Crystal & Space group & System & Theory & Remark & Result \\
\hline
SiOₓ (amorphous, x = 1.75, cell formula Si$_{40}$O$_{70}$) & - & reaction Si-Si + H2O → Si-OH + H-Si of one molecule with one Si-Si bond, at one 2.35 Å bond picked for a low product and as typical, with the attacked Si bonded to 3 O and 1 Si, and the leaving Si to 3 O and 1 Si at angles of 102°, 103° and 132° to the bond, at the transition state & r2SCAN+rVV10 & the glass is a bond-switching model; other bonds change too & imaginary vibrational frequency with the remaining glass atoms frozen 1200 cm-1; interatomic distance between the attacked and leaving silicon atoms 2.64 Å; interatomic distance from the attacked Si center to the O of the reacting molecule 1.93 Å; O(molecule)–H(transferred) distance 1.29 Å; distance of the transferred hydrogen atom from the leaving silicon atom 1.72 Å \\
a-HfO$_{2}$ with a surface OH coverage of 6.7 per nm² & - & HfCl4 adsorbed on a full inhibitor layer of benzenethiol (bound by PhSH + OH* → C6H5S* + H2O; 4.2 per nm²), less one molecule per cell,, 10 Pa gas pressure, 1.19 nm² cell & transition-state theory on HSE06-D3(BJ)//r2SCAN+rVV10 & not checked against measurements; one patch of a glass that a learned potential made; with estimated vibrations & log10 of the equilibrium fractional coverage by the intact molecule at 250 °C, ignoring reactions -0.4 \\
initially clean Si(100)-p(2×2) with buckled dimers after adsorption of 13.5 Cl atoms per nm² & - & reaction HCl(g) → Cl(surface) + 1/2 H2(g), 1.18 nm² supercell & RPBE//r2SCAN+rVV10 & r2SCAN+rVV10 missed its lab check on metals; a rebuilt layer, which a real surface needn't reach & mean ΔE$_{rxn}$ from zero up to this coverage -0.84 eV \\
Be-doped polar orthorhombic ZrO$_{2}$ (Pca2₁) with Be on 6.25% of cation sites and charge-compensating vacancies on 3.12% of O sites & - & fully relaxed, single Zr$_{30}$Be$_{2}$O$_{62}$ SQS & GGA-PBEsol & not checked against measurements & Hill average of the bulk modulus, K$_{H}$ 187 GPa; Hill-averaged shear modulus 88 GPa \\
Al(111) surface carrying 3.6 adsorbed iodine atoms per nm², with no termination before adsorption & - & 0.83 nm² supercell & r2SCAN+rVV10 & - & no. of broken back bonds (whole cell) 0.0 \\
orthorhombic Si$_{2}$N$_{2}$O & #36 & N–vacancy defect pair (N$_{O}$–Vac$_{O}$), charge -1, atom: Si with 4 N at 1.62 to 1.77 Å, 1.6 Å from the defect & HSE06 ΔSCF on r2SCAN geometries & such values missed their lab check; the frozen core may make Si's shifts 10 to 20% too large & Si 2p core-electron binding energy shift (ΔCEBE) relative to the pristine lattice -1.97 eV \\
ZnO & - & Cu–vacancy defect pair (Cu$_{Zn}$–Vac$_{Zn}$), charge -2, spin 1/2, about Cs symmetry, nucleus: Zn with 4 O at 1.88 to 2.01 Å, 3.16 Å from the atom with the most spin, mean of 2 alike & HSE & the isotropic part lacks core polarization & ⁶⁷Zn Fermi contact parameter a -3.19 MHz; ⁶⁷Zn dipolar hyperfine coupling T (A∥ = a$_{iso}$ + 2T) -0.37 MHz \\
orthorhombic RhBi$_{3}$ & #62 & r2SCAN-optimized geometry with lattice parameters b < a < c & HSE & without dispersion, so weakly bound layers or chains may lie too far apart & Sharvin conductance per unit area through the (111) plane 0.385 ×10¹⁵ S/m² \\
Cu & Fm-3m & C-C pair (interstitial C), 108-site supercell, 2.83 Å apart, sharing 2 host neighbours, each C beside 6 Cu & RPBE on rescaled r2SCAN geometries & not checked against measurements & binding energy E$_{b}$ (positive values indicate an attractive interaction) -0.308 eV \\
low quartz (SiO$_{2}$) & - & B–N defect pair (B$_{Si}$–N$_{O}$), charge 0, spin 1, about C1 symmetry, nucleus: N with 1 B at 1.63 Å and 1 Si at 1.78 Å, part of the defect and with the most spin & HSE & the ground state is unsure; HSE06, which gave the structure, may spread the hole too far & p-projected spin magnetization within the atom's PAW sphere 1.146 electrons \\
ligand-exchange pathway from MoO$_{2}$F$_{2}$ + Al(C$_{2}$H$_{5}$)$_{3}$ to MoO$_{2}$(C$_{2}$H$_{5}$)F + Al(C$_{2}$H$_{5}$)$_{2}$F in the gas phase & - & - & PBE0-D3(BJ)//ωB97X-D3(BJ) & not checked against measurements & H(products) − H(reactants) at 298 K -87.3 kJ mol⁻¹ \\
near-interface V_O for SiO$_{2}$ on the polar c-plane faces of 4H-SiC & - & interface 2, 4H-SiC (000$\bar{1}$) (C face)/amorphous SiO$_{2}$, d = 3.8 Å into the SiO$_{2}$, site bonded to 2 Si atoms & HSE & one site in one model; a metastable level; this method missed its lab check & defect level (+1/0) above E$_{V}$ of a-SiO$_{2}$ 3.02 eV; trap level (+1/0) below E$_{C}$ of a-SiO$_{2}$ 4.46 eV \\
2L WS$_{2}$ (3R, AbA/BcB) & - & stacking read from the bottom up, capitals denote anions, perpendicular displacement field D/ε0, positive from bottom to top, ions clamped, steps taken as upper minus lower vacuum with the bare field's potential drop subtracted & DFT-LDA & not checked against measurements & electrostatic potential step Δφ at -2 V/nm -2145.4 mV; electrostatic potential step Δφ at -1 V/nm -1112.8 mV; electrostatic potential step Δφ at -0.4 V/nm -493.4 mV; electrostatic potential step Δφ at 0 V/nm -80.3 mV; electrostatic potential step Δφ at 0.4 V/nm 332.7 mV; electrostatic potential step Δφ at 1 V/nm 952.1 mV \\
gas-phase reaction Al(CH3O)(CH3)2 → AlH(CH3)2 + HCHO & - & - & PBE0-D3(BJ) & - & transition-state imaginary frequency, given as a positive number 325 cm-1; carbon-hydrogen distance in the activated complex (bond being broken) 2.317 Å; aluminum-oxygen distance in the activated complex (bond being broken) 2.045 Å; forming Al-H bond distance at the TS 1.645 Å \\
As2Se3 & C2/m & Si on Se's site, on the 4i site with 3 As neighbours at a mean 2.64 Å & HSE & a further charge may be stable; this method missed its lab check & maximum stable charge state, q$_{max}$ 0.00 e; minimum stable charge state -2 e \\
cubic Nb & #229 & Se replacing Nb at the peak of the γ-surface path for a 1/2[1$\bar{1}$1] displacement on (110) & r²SCAN & not checked against measurements & segregation energy at the site closest to the fault plane (negative = bound) -0.436 eV; Δγ per 1% of sites (dilute random solution estimate) -6.3 mJ/m² \\
isolated neutral Sb–Ta atom pair & - & lowest state identified, atoms colliding head-on, vs. initial relative kinetic energy & scalar-relativistic Hartree-Fock & not checked against measurements & turning-point distance for a collision energy of 300 eV 0.994 Å; turning-point distance for a collision energy of 1000 eV 0.742 Å; turning-point distance for a collision energy of 3000 eV 0.546 Å \\
MoSi2 & I4/mmm & C11b structure, in uniaxial strain normal to (100), lateral lattice held & r²SCAN & - & true stress at 1.2% tensile strain 4.89 GPa; true stress at 3% tensile strain 11.6 GPa; true stress at 6% tensile strain 21.4 GPa; true stress at 9% tensile strain 29.3 GPa; true stress at 12% tensile strain 35.7 GPa; true stress at 15% tensile strain 40.6 GPa \\
Al in bcc Mo at the Σ = 3 symmetric tilt boundary, GB plane (112), rotation axis [1$\bar{1}$0] & - & 1 solute atom per 0.73 nm² & RPBE & only its sign in r2SCAN was checked against measurements & change in Griffith work of interfacial separation per solute atom (Rice-Wang, negative if embrittling), solute at the energetically preferred site on either fracture surface -0.71 eV \\
reaction RuOF4(g) + 2 N2H4(g) → Ru(s) + NHNH(g) + N2(g) + H2O(g) + 4 HF(g) & - & - & RPBE//rev-vdW-DF2 & this method missed its lab check, putting depositions too far uphill & electronic energy change of the reaction, ΔE -3.75 eV; thermodynamic driving force as ΔG of reaction at 200 °C, each gas at 1 bar -6.74 eV; thermodynamic driving force as ΔG of reaction at 300 °C, each gas at 1 bar -7.29 eV; thermodynamic driving force as ΔG of reaction at 400 °C, each gas at 1 bar -7.84 eV \\
a-InGaZnO (In:Ga:Zn = 4:1:1) & - & Ga atom (with a share of the trapped electrons; neighbours O at 1.88, 1.89 and 1.98 Å; nearest metal In at 2.66 Å; 1.42 Å from the defect) at an O vacancy (charge 0; the missing O was bonded to 1 In and 2 Ga; nearest metals Ga at 1.4 Å, In at 1.9 Å, Ga at 2.0 Å, In at 3.5 Å and In at 3.6 Å) & r²SCAN & not checked against measurements; a learned potential made the glass; with the core hole its sign may differ & ΔE$_{B}$(Ga 1s, initial state) with respect to the pristine-film Ga average 0.23 eV; change in the atom's initial-state Ga 1s binding energy on introducing the defect 0.39 eV \\
gaseous C2F3O (SMILES F[C]1OC1(F)F) & - & - & ωB97M-V//ωB97X-D3(BJ) & not checked against measurements & adiabatic ionization energy (rearranged cation) 7.80 eV \\
Cl substituting for Si at the coincidence interface of tetragonal MoSi2(110) with β-Si3N4(0001) & - & one solute atom per 0.53 nm², matched at 3:1 surface cells, rotated by 29.9°, Si3N4 strained by 3.1% and 2.8% & r²SCAN & not checked against measurements; an idealized interface, with no sites tried inside the Si3N4; the fracture surfaces are metastable & free-surface segregation energy from a substitutional site in bulk MoSi$_{2}$ (negative if bound), solute on the MoSi$_{2}$ fracture surface -4.88 eV \\
a-InGaZnO (In:Ga:Zn = 1:1:2) & - & O atom (bonded to 2 Ga and 1 Zn; 3.84 Å from the defect) at interstitial H (charge -1; as H on metal; nearest metals Zn at 1.7 Å, Zn at 1.9 Å, In at 2.2 Å, Zn at 2.7 Å and Ga at 3.5 Å) & HSE06 on r2SCAN geometries & such values missed their lab check; a learned potential made the glass; usually not the lowest form at this charge & ¹⁷O QCC (C_Q) 6.11 MHz \\